{"formula": "In2Pt5Sc", "sg": "No. 139", "xc": "r2SCAN", "electronic DOS in a window of about ±0.2 eV centered on the Fermi energy [states/eV per atom]": 0.269}
{"formula": "CoNiPd", "sg": "No. 44", "xc": "PBEsol", "electronic DOS in a window of about ±0.2 eV centered on the Fermi energy [states/eV per atom]": 0.936, "Fermi velocity averaged over the Fermi surface [10⁵ m/s]": 3.131, "spin polarization ratio near the Fermi energy [%]": -69.57, "highest spin moment of any atom [μB]": 1.854, "MAE per atom (> 0 for easy axis) [meV per atom]": -0.003, "uniaxial magnetocrystalline anisotropy constant Ku (positive for easy axis) [MJ/m³]": -0.044}
{"formula": "MgOs2Ta", "sg": "No. 123", "xc": "HSE06", "electronic DOS in a window of about ±0.2 eV centered on the Fermi energy [states/eV per atom]": 0.511, "Fermi velocity averaged over the Fermi surface [10⁵ m/s]": 5.236, "Voigt–Reuss–Hill shear modulus [GPa]": 111.3, "polycrystalline Young's modulus (Hill) [GPa]": 284.9, "second-order elastic constant C11 [GPa]": 414.3, "second-order elastic constant C12 [GPa]": 164.2}
{"formula": "B2 VRu", "sg": "Pm-3m", "case": "started as CsCl type", "xc": "MS2", "electronic DOS in a window of about ±0.2 eV centered on the Fermi energy [states/eV per atom]": 1.560, "Fermi velocity averaged over the Fermi surface [10⁵ m/s]": 3.228}
{"formula": "MoIrRu3Ni3", "sg": "P-4m2", "xc": "v2-sregTM", "electronic DOS in a window of about ±0.2 eV centered on the Fermi energy [states/eV per atom]": 1.125}
{"formula": "quaternary Heusler CoCrFeGe", "sg": "No. 216", "xc": "r2SCAN+rVV10", "electronic DOS in a window of about ±0.2 eV centered on the Fermi energy [states/eV per atom]": 0.504, "Fermi velocity averaged over the Fermi surface [10⁵ m/s]": 1.941, "spin polarization ratio near the Fermi energy [%]": 93.67, "highest spin moment of any atom [μB]": 2.011}
{"formula": "Cu3Pt", "sg": "No. 129", "case": "ε_biax = -2.4% in the (001) plane", "xc": "TM", "electronic DOS in a window of about ±0.2 eV centered on the Fermi energy [states/eV per atom]": 0.518}
{"formula": "Hf6Sb2V", "sg": "No. 189", "case": "at 6 GPa", "xc": "rev-vdW-DF2", "electronic DOS in a window of about ±0.2 eV centered on the Fermi energy [states/eV per atom]": 0.730}
{"formula": "PtSSe3Te2Zr2", "sg": "No. 8", "xc": "rev-vdW-DF2", "electronic DOS in a window of about ±0.2 eV centered on the Fermi energy [states/eV per atom]": 0.397}
{"formula": "PtTe5", "sg": "No. 65", "xc": "HSE06", "electronic DOS in a window of about ±0.2 eV centered on the Fermi energy [states/eV per atom]": 0.238}
{"formula": "InNbS3", "sg": "No. 11", "xc": "r2SCAN+rVV10", "electronic DOS in a window of about ±0.2 eV centered on the Fermi energy [states/eV per atom]": 0.204}
{"formula": "Al2RhV5", "sg": "No. 115", "xc": "r2SCAN", "electronic DOS in a window of about ±0.2 eV centered on the Fermi energy [states/eV per atom]": 0.657}